- α-In2Se3-type monolayer Ga2SSe2 (Se-Ga-S-Ga-Se, bottom to top), relaxed from a polar starting structure with the fourfold-coordinated metal at the bottom and the sixfold-coordinated one on top: HSE06 on r2SCAN+rVV10 geometries (remark: not checked against measurements) out-of-plane 2D polarization (positive upward) -12.77 pC/m, electrostatic potential step (vacuum above minus below) -1.442 V